First-principles data

Crystal & System & Functional & Remark & Energy of the transition state less that on the clean surface, both relative to the gas [eV] \\
\hline
reaction Ru(Me-amd)2(CO)2* → Ru(Me-amd)2(CO)* + CO* on Ru(0001) precovered with 3.8 NH per nm² & 1.59 nm² cell, Me-amd: N,N'-dimethylacetamidinate & optB88-vdW//rev-vdW-DF2 & the same calculation in rev-vdW-DF2 missed its lab check on clean surfaces' barriers; the clean surface was searched harder than the layer; it binds differently on the clean surface & 1.06 \\
splitting of CHCCHC* into CCHC* and CH* on the (111) face of iridium with preadsorbed oxygen at 5.8 × 10¹⁴ cm⁻² & slab cell with a surface area of 1.03 nm² & r2SCAN+rVV10//rev-vdW-DF2 & the same calculation in rev-vdW-DF2 missed its lab check on clean surfaces' barriers; the barrier may be too high, as the path starts above the reactants' lowest state; the layer rearranges into a higher form than its reference, and a lower one may exist; the clean surface's value is doubtful & 1.39 \\
reaction MoCp2Cl2* → Mo(cyclo[CCHCHCHCH])CpCl2* + H* on Mo(110) precovered with 5.7 CH3 per nm² & slab cell with a surface area of 1.75 nm² & r2SCAN+rVV10//rev-vdW-DF2 & the same calculation in rev-vdW-DF2 missed its lab check on clean surfaces' barriers & 1.73 \\